We ran HSE06 ΔSCF on r²SCAN+rVV10 geometries on a surface Al atom (bonded to 6 O; 3.6 Å below the adsorbate-free surface's top heavy atom) beside reacted F2 (split into 2 × F (on Al)) on OH-terminated amorphous Al2O3 (7.2 OH nm⁻²) (adsorbed at a surface density of 0.90 × 10¹⁴ per cm²) (remark: its lab check passed, but had no case like this; one small patch, and a learned potential made the glass; the surface is metastable, as it has a lower form; its calibration, in a metal, may not carry over; other products may be lower) and found that its Al 2p3/2 XPS binding energy referred to the vacuum level of the surface before adsorption and calibrated to a single measured peak is 79.49 eV.